Computed values

TASK gives V_O near the a-Al$_2$O$_3$/a-InGaZnO$_4$ interface (within a-Al$_2$O$_3$, 0.6 Å beyond interface 1, first shell of 3 Al) (remark: one site in one model; one charge is only metastable; not converged with the cell's size; a lower structure may be missing; the same calculation in HSE06 missed its lab check) a transition level above valence band of amorphous InGaZnO4 (+2/0) of 3.71 eV. TASK gives oxygen vacancy near the a-SiO$_2$/a-InGaZnO$_4$ interface (model 2) (d = 3.2 Å from interface 1 into a-InGaZnO$_4$, first shell 2 Ga / 1 Zn) (remark: one site in one model; the glass itself may hold the carrier; a nearby site is lower; a lower state of another sort isn't counted; not converged with the cell's size; a lower structure may be missing; the same calculation in HSE06 missed its lab check) a transition level above valence band of amorphous InGaZnO4 (+2/0) of 1.52 eV. HISS predicts that V_O near the a-HfO$_2$/a-InGaZnO$_4$ interface (at a depth of 2.4 Å in amorphous InGaZnO$_4$ from interface 1) (remark: one site in one model; one charge is only metastable; includes a wider rearrangement of the stack; a lower structure may be missing; the same calculation in HSE06 missed its lab check) has a transition level above valence band of amorphous InGaZnO4 (+2/+1) of 4.61 eV.